Compound & Case & Method & Remark & Lowest-energy removal cost among the sites examined, any ligands taken off the surface [eV] \\
\hline
Si0.5Ge0.5(100)-(2×1), with one H on each dimer atom, after replacing 3.3 H per nm² by I & removal of one surface atom as GeI(g), 1.23 nm² cell & HSE06//r2SCAN+rVV10 & not checked against measurements; an upper bound; one random arrangement of the alloy & 5.05 \\
H-terminated Si(110) (one H per top Si atom) with 4.8 HF per nm² adsorbed & removal of one surface atom as SiF3(g), simulation cell with a 1.25 nm² cross-section parallel to the surface & rev-vdW-DF2//r2SCAN+rVV10 & not checked against measurements; a rebuilt layer, which a real surface needn't reach; an upper bound & 2.96 \\